According to MS2, the point defect P_Se (site 5 of 8) in Ti2ZrHfSe8 [P3m1] (12.5% P) has a DOS within ~0.4 eV of EF of 0.243 states/eV per atom. According to WC, the point defect V_Sb^× in Zn2SrSb2 [P-3m1] (30-atom cell) has a DOS within ~0.4 eV of EF of 0.127 states/eV per atom. At the r2SCAN meta-GGA level, the point defect Cd_Ag in Ag2Pt3 [C2/m] (8.33% Cd) shows a DOS within ~0.4 eV of EF of 0.769 states/eV per atom. At the GGA-PBEsol level, the point defect Sn_Hf in TiHf2N3 [I4/mmm] (1 in 10) shows a DOS within ~0.4 eV of EF of 0.353 states/eV per atom. At the DFT-LDA level, PtCo3 [Cmmm] shows a DOS within ~0.4 eV of EF of 1.237 states/eV per atom, a spin polarization near the Fermi level of -51.93 % and a largest local magnetic moment (spin contribution) of 1.747 μ_B. At the DFT-LDA level, niobium monoxide (NbO) [Pm-3m] shows a DOS within ~0.4 eV of EF of 0.391 states/eV per atom. According to vdW-DF-cx, Ti2HfN3 [P-3m1] has a DOS within ~0.4 eV of EF of 0.364 states/eV per atom. At the rev-vdW-DF2 level, the point defect V_Y^× in MgAgY [P31m] (27-atom cell) shows a DOS within ~0.4 eV of EF of 0.799 states/eV per atom. In experiments on Mn0.50Zn0.50 (alloy, β1, CsCl type, Pm-3m), the ordered moment is 3.4 μB (for Mn, canted, total Mn moment, neutron diffraction). At the r2SCAN meta-GGA level, ZnMn [Pm-3m] shows a DOS within ~0.4 eV of EF of 0.564 states/eV per atom, a spin polarization near the Fermi level of -33.70 % and a largest local magnetic moment (spin contribution) of 3.466 μ_B. According to GGA-PBEsol, the point defect V_Ge^× (14-fold site) in NbTiGe4 [F222] (36-atom cell) has a DOS within ~0.4 eV of EF of 0.363 states/eV per atom. At the r2SCAN meta-GGA level, the point defect Ru_Al^× in Al2Ru2LaB [P4/mmm] (24-atom cell) shows a DOS within ~0.4 eV of EF of 0.502 states/eV per atom. According to GGA-PBE, a neutral Sb vacancy in CuPt-ordered Ga2AsSb [R3m] (28-atom cell) (remark: doubtful) has a DOS within ~0.4 eV of EF of 0.136 states/eV per atom. According to GGA-PBEsol, Ti2CS [P63/mmc] has a DOS within ~0.4 eV of EF of 0.289 states/eV per atom. At the GGA-PBE level, the point defect Ti_Zr in ZrHf2CN2 [I4/mmm] (1 in 5) shows a DOS within ~0.4 eV of EF of 0.233 states/eV per atom. According to r2SCAN meta-GGA, the point defect Co_Ir in C15 Ir2Y (1 in 16) has a DOS within ~0.4 eV of EF of 0.732 states/eV per atom. At the r2SCAN+rVV10 level, Ni2LaP2 [I4/mmm] shows a DOS within ~0.4 eV of EF of 0.418 states/eV per atom. At the LAK level, the point defect Pt_Ir in IrRu5 [R32] (1 in 4) shows a DOS within ~0.4 eV of EF of 0.820 states/eV per atom. According to GGA-PBEsol, Si4C3Sn [Pm] has a DOS within ~0.4 eV of EF of 0.249 states/eV per atom. At the GFN1-xTB (tight binding) level, the point defect B_C in Si2CGe [Pmn21] (25% B) shows a DOS within ~0.4 eV of EF of 0.115 states/eV per atom. According to GGA-PBEsol, a neutral C vacancy in Re2C [P63/mmc] (24-atom cell) has a DOS within ~0.4 eV of EF of 0.377 states/eV per atom. At the GGA-PBE level, the point defect Hf_Zr (site 3 of 3) in TiWZr3C5 [R3m] (16.7% Hf) shows a DOS within ~0.4 eV of EF of 0.246 states/eV per atom. At the GGA-PBEsol level, the point defect Br_Te in palladium ditelluride (PdTe2) [P-3m1] (under +0.8% of biaxial strain in the (0001) plane, 1 in 18) shows a DOS within ~0.4 eV of EF of 0.453 states/eV per atom. According to optB88-vdW, Al6WNb [P4/mmm] (remark: doubtful) has a DOS within ~0.4 eV of EF of 0.366 states/eV per atom. According to GGA-PBEsol, AlZr2N [P63/mmc] has a DOS within ~0.4 eV of EF of 0.380 states/eV per atom.